With PBEsol on HSE06 geometries, we obtain for the yttrium-vacancy pair (Y_Al–V_N) in wurtzite aluminum nitride (charge +2, spin 1/2, about Cs symmetry, nucleus: Al with 4 N at 1.82 to 2.22 Å, 3.82 Å from the atom with the most spin) (remark: the isotropic part lacks core polarization) a ²⁷Al isotropic hyperfine coupling constant of -3.07 MHz and a ²⁷Al dipolar hyperfine coupling b (A∥ = a_iso + 2b) of 1.81 MHz.